When rhombohedral Mg2SnSiO6 (space group R3, no. 146) is calculated with SevenNet-0 (machine-learned potential), the arithmetic mean of the Voigt and Reuss shear moduli is 78.88 GPa, the E_Hill is 202.9 GPa, the C11 is 319.9 GPa, the C12 is 137.2 GPa, the C13 is 75.99 GPa and the C33 is 237.5 GPa.